Task: estimate the SevenNet-0 (machine-learned potential) result for Cu5Pb2O6 (P-31m).
Answer: minimum optical phonon frequency ω_min at the Γ point (imaginary modes negative) 43.52 cm⁻¹

Q: What does GFN1-xTB (tight binding) give for ordered Si0.5Ge0.25Sn0.25 (P-4m2) (+1% biaxial strain in the (110) plane)?
A: The minimum optical phonon frequency ω_min at the Γ point (imaginary modes negative) is 41.76 cm⁻¹.

Q: What does PET-OMat-S (machine-learned potential) give for delta-AuSn (P63/mmc)?
A: The minimum optical phonon frequency ω_min at the Γ point (imaginary modes negative) is 43.24 cm⁻¹.

Q: What does PBE+D3 give for ordered Sn0.5Si0.5O2 (Cmmm) (+3% biaxial strain in the (001) plane)?
A: The minimum optical phonon frequency ω_min at the Γ point (imaginary modes negative) is 133.3 cm⁻¹.